Gd2W3O12 (C2/c): theory against experiment

### Density
| source | value | notes |
|---|---|---|
| r2SCAN | 7.44 g/cm³ | calculated |
| r2SCAN+U | 7.44 g/cm³ | calculated |
| lab | 7470 kg/m³, or 7.47 g/cm³ | - |

### Formation energy
| source | value | notes |
|---|---|---|
| r2SCAN | -2.836 eV/atom | calculated |
| r2SCAN+U | -2.775 eV/atom | calculated |
| lab | -4607 kJ/mol, or -2.809 eV/atom | formation enthalpy, 298 K |